{"formula": "trigonal Al3Ni2", "sg": "No. 164", "case": "B in an interstitial position (B_i), B kicks out one Ni and occupies its site, B2H6 and H2 partial pressures of 1 bar each, neglecting compound formation", "xc": "RPBE on rescaled r²SCAN geometries", "remark": "not checked against measurements; the lowest interstitial has a host atom off its site, which may take a high barrier to reach; in the undisturbed crystal it would dissolve less, bind to vacancies more strongly and perhaps move faster; beyond the dilute limit, so only a formal value", "log10 of the equilibrium concentration of dissolved B in atoms per host atom at 800 °C": -1.5}